Computed values

When unstrained Bi2O3 (P21/c) is measured, the band gap is 2.8 eV (approximate). α-bismuth(III) oxide (+1% uniaxial strain parallel to [100]) was studied in r2SCAN meta-GGA, where its calculated band gap equals 2.65 eV. Within HSE06+D3(BJ), C28H12F4N4O2S2 (P-1, no. 2) (at 4 gigapascals) is found to have a calculated band gap of 0.76 eV.